Simulation summary

crystal & space group & case & theory & remark & average carrier speed at the Fermi level [×10⁵ m/s] \\
\hline
Nb2CS2 & R-3m & r2SCAN structure & HSE06 hybrid DFT & without dispersion, so weakly bound layers or chains may lie too far apart & 6.85 \\
trigonal SrGe$_2$ & - & r²SCAN geometry & HSE06 hybrid DFT & - & 6.10 \\